DFT results

Formula; Space group; System; Method; Calculated band gap [eV]; observed
Zn4Rh4Mg3Li; Cm, No. 8; -; HSE12+SOC; 0.00; -
YAP (AlYO3); -; -; BEEF-vdW; 5.79; -
Y3NdS6; P2_1/m, No. 11; (100) facet, 10.3 Å film; HSE06; 1.19; -
MgHfN2; R-3m; (10-10) surface, 3.7 Å film; HSE06; 1.38; -
PtRu3GeSi3; P4mm, No. 99; -; HSE06; 0.00; -
RhIr2Mg6; -; (0001)-cut slab, about 8 Å thick (on the ordered crystal's own axes); HISS; 0.00; -
TiTa2Ru4Al; R-3m; (11-20) surface, 4.3 Å film; PBEsol; 0.00; -
ScWO4; Cmmm; (010) surface, 6.9 Å film; PBEsol; 0.00; -
In2La6Sb; -; (10-10)-cut slab, about 8 Å thick (on the ordered crystal's own axes), with Zn for the outermost In; PBEsol; 0.00; -
BaIrIn2; Cmcm; (110) surface, 12.3 Å film; HSE06; 0.00; -
CuCoRu; -; (10-10)-cut slab, about 9 Å thick; HISS; 0.00; -
Ru4Rh3Ni; P-6m2; (11-20) surface, 6.7 Å film; PBEsol; 0.00; -
NiSn2F6; P-3, No. 147; -; HSE03; 4.33; -
PtHfSe3Te; Pm, No. 6; -; HSE06+D3(BJ); 0.49; -
SnCu8; I4/mmm, No. 139; (001) facet, 3.7 Å film; HSE06; 0.00; -
InP; P42/mnm; -; HSE12s; 1.56; InP (zinc blende, F-43m): band gap = 1.34 eV (300 K)